Simulation summary

Calculations on orthorhombic Ga5N2P3(100) (No. 44) (5.4-Å-thick slab) with LDA yield a calculated band gap of 0.6 eV.
With r²SCAN, we obtain for a neutral C vacancy (site 1 of 2) in Hf4Ti2Al3C3 (C2/c) (24-atom cell) a D(E) averaged from about 0.4 eV below to about 0.4 eV above E_F of 0.427 states/eV per atom.
With GGA-PBEsol, we obtain for a (110) slab of ZnIrMg (approximately 9 Å thick, with Cd on the outermost Mg sites) an average nearest-neighbor distance ⟨d_NN⟩ of 2.564 Å, a thickness d from the bottommost to the topmost atom of 7.122 Å and a substituent–host NN distance in the slab of 2.747 Å.
With GGA-PBEsol, we obtain for K2HgGeSe4 (I-42m) a stiffness matrix element C33 of 68.37 GPa, a stiffness matrix element C44 of 6.93 GPa, a ν_H of 0.293, a polycrystalline longitudinal sound velocity of 2.712 km s⁻¹, a speed of sound (shear waves, polycrystal) of 1.467 km s⁻¹ and a θ_D^el of 162.5 K.